GFN1-xTB (tight binding) gives ordered Al0.5Ga0.5P (space group P-4m2) a mixing energy relative to GaP and AlP in the F-43m structure of -46.38 meV atom⁻¹. GFN1-xTB (tight binding) gives ordered Al0.75Ga0.25P (space group P-43m) a mixing energy relative to GaP and AlP in the F-43m structure of -35.34 meV atom⁻¹.